DFT results

Compound	Space group	Functional	Remark	Formation energy per atom [eV per atom]
Y₂C	Cmcm	SOGGA	-	-0.21
MgCd₂SSe₂	P3m1	LDA	-	-0.79
Ti₂CuPtGa₂	P-6m2	HSE06	doubtful: it includes the strain energy of another functional's geometry	-0.63
Ga4NPSbAs	I-4	PET-OMat-S (machine-learned potential)	-	-0.22
Na₂YCuI₅Br	P1	PBEsol	-	-1.30
Ge₄S₅O₃	P1	SevenNet-0 (machine-learned potential)	-	-0.74
SrLaZr2O6	I-42m	r2SCAN	-	-3.50
Cu6SiO8	F-43m	MACE-MPA-0 (machine-learned potential)	-	-0.73
BaSr₂CaTe₄	Cmmm	BLYP	-	-1.85
PbCdTe₂	Pmc2₁	r2SCAN	-	-0.43
Ni₅Ag	P4/mmm	MACE-MPA-0 (machine-learned potential)	-	0.12
La₂YSc	Pmmm	MS0	doubtful: it relaxed to a cell whose proportions differ from the given one's by over 8%	0.04